| compound | system | theory | remark | result |
|---|---|---|---|---|
| AlH(iPr-amd) adsorbed on Al-terminated NiAl(100) | iPr-amd: N,N'-diisopropylacetamidinate | r2SCAN+rVV10//rev-vdW-DF2 | the same calculation in rev-vdW-DF2 missed its lab check | formation energy (against Al(s), CH4(g), NH3(g) and H2(g)) 4.28 eV |
| atomic H adsorbed on Si-terminated NbSi2(10-12) precovered with 3.9 N(CH3)2 per nm² | 1.53 nm² cell | optB88-vdW//rev-vdW-DF2 | the same calculation in rev-vdW-DF2 missed its lab check on clean surfaces | formation energy (against H2(g)) -0.38 eV; change in adsorption energy from the clean surface (positive if weaker) 0.04 eV |